crystal; symmetry; system; theory; remark; result
cubic sodium tetraselenoantimonate; I-43m; -; DFT-HSE06; -; heat of formation -0.83 eV atom⁻¹
BeCd4Se3Te2; Imm2; at 3 GPa; DFT-r2SCAN; -; lowest optical phonon frequency at Γ (imaginary shown as negative) 20.67 1/cm
tetragonal indium gallium antimonide (InGa2Sb3); I-4m2; external pressure of 2 GPa; PET-MAD-S 1.6+D3(BJ) (machine-learned potential); -; "lattice thermal conductivity at 300 K, averaged over x, y and z 13.44 W m-1 K-1; lattice thermal conductivity κ_⊥ (normal to c) at 300 K 15.00 W m-1 K-1; average lattice thermal conductivity of the isotopically pure crystal at 300 K 13.59 W m-1 K-1"
trigonal Hg6S5Te; P3m1; -; Stillinger-Weber (force field); -; "Hill-averaged shear modulus G_H 20.81 GPa; E_Hill 56.26 GPa; single-crystal elastic constant C11 91.08 GPa; single-crystal elastic constant C12 50.61 GPa; single-crystal elastic constant C13 46.83 GPa; single-crystal elastic constant C33 98.28 GPa"
AlInGa2S4Se2; P1; -; DFT-PBEsol; without LO-TO splitting; highest phonon wavenumber at q = 0 (without LO–TO splitting) 423 1/cm
tetragonal AlB4N5; I-4m2; external pressure of 10 GPa; r²SCAN50; -; calculated direct gap E_g,dir 8.180 eV
shirokshinite (K0.5Na0.5MgSi2O5F); -; under uniaxial strain of -3% in the [100] direction; HSEsol; -; calculated direct gap E_g,dir 7.182 eV
tetragonal LaCuAl2Ga intermetallic; I4mm; -; MACE-MPA-0 (machine-learned potential); -; volume 19.6 A^3/atom